First-principles data

Pb₅STe₄ in I4/mmm by GGA-PBE -> electron effective mass m* 0.19 mₑ
ZrMoSe₄, freestanding sheet by GGA-PBEsol -> mean nearest-neighbor separation 2.578 Å, thickness between the outermost atoms 3.376 Å, a-axis lattice constant 3.479 Å, b-axis lattice constant 6.000 Å, avg. NN distance at the Mo site (6 neighbors) 2.565 Å